* tetragonal HfO₁₂Pb₄SnZr₂ (space group I4mm): hybrid DFT (HSE06) calculated band gap 3.34 eV
* Al4GaAs2Sb3 (space group Cm): DFT-PBEsol calculated band gap 0.37 eV